DFT results

Re2BeSi3 in P4mm
functional: DFT-r2SCAN
shear modulus: 207 GPa
Young's modulus: 487 GPa

MgZrN2 in R-3m
functional: DFT-PBE
shear modulus: 121.9 GPa
Young's modulus: 298 GPa

NaAuF4 in I4/mcm
functional: r2SCAN+rVV10
shear modulus: 23 GPa
Young's modulus: 58 GPa

LaOs2Si2B in P4/mmm
functional: DFT-r2SCAN
shear modulus: 116 GPa
Young's modulus: 288 GPa